- orthorhombic CaZn4Se4Te in Imm2, under +3% shear between [100] and [010]: r2SCAN meta-GGA energy relative to the unstrained structure 0.867 meV atom⁻¹, shear stress τ 0.355 GPa
- monoclinic Sr3Ga2As4 in C2/c: r2SCAN meta-GGA highest phonon frequency at q = 0 for the cell used in the calculation 238.0 cm-1
- Y2RhGe in Amm2: PET-OMAD-S (machine-learned potential) atomic volume 21.5 Å^3/atom
- tetragonal Mg2CdZnTe4 in P-4m2, at a pressure of 1.5 GPa: DFT (PBEsol) (remark: without LO-TO splitting) ω_max(Γ) 299 cm-1
- rhombohedral HfSeH2 in R3m, biaxially strained by -1.5% in the (0001) plane: BLYP calculated E_gap 0.79 eV
- orthorhombic CdZn4Te5 in Imm2: DFT (PBEsol) aggregate shear-wave velocity VS 1.932 km s⁻¹, Debye temperature (elastic) 209.1 K
- tetragonal Y2ScZn3 in P4/mmm: r2SCAN+SOC calculated E_gap 0.00 eV
- tetragonal HfTi3Mo2Pt2 in I4mm, biaxially strained by +2.4% in the (110) plane: r2SCAN+SOC DOS within ~0.2 eV of EF 0.610 states/eV per atom
- cubic Mo3Ni in Pm-3n, keeping the Ta3Ni lattice: DFT (PBEsol) net spin moment 0.00 Bohr magnetons per atom
- cubic Mn2CoSn in F-43m, uniaxially strained by +1.2% along [111]: r2SCAN meta-GGA lowest zone-centre optic mode frequency (negative when imaginary) 131.7 cm-1
- Co4SnSi7 in P-43m: DFT-LDA atomic volume 13.1 Å^3/atom
- cubic K2SBr6 in Fm-3m: WC (remark: doubtful) hole effective mass (harmonic mean over directions) 0.938 m0
- monoclinic Pb2CrSbO6 in C2/m: DFT (PBEsol) Voigt–Reuss–Hill shear modulus 67.32 GPa, Young's modulus (Voigt–Reuss–Hill average) 178.1 GPa, highest spin moment of any atom 2.468 μ_B, Hill-averaged Poisson ratio 0.322, longitudinal acoustic velocity (polycrystalline average) 5.295 km s⁻¹, aggregate shear-wave velocity VS 2.711 km s⁻¹
- tetragonal LiIn2SbTe2 in I-4m2, biaxially strained by -1.5% in the (110) plane: HSE06 hybrid DFT lattice parameter a 4.562 angstrom, cell length c 19.18 angstrom, crystallographic density Dx 5.106 g/cm³, mean nearest-neighbor separation 2.768 angstrom, minimum distance from Li to its nearest neighbors 2.730 angstrom, maximum distance from Li to its first-shell neighbors 2.730 angstrom
- full-Heusler TiNi2In: optB88-vdW atomic volume 14.3 Å^3/atom
- BaRuGa3 in I4mm: DFT (PBEsol) (remark: without LO-TO splitting) ω_max(Γ) 253 cm-1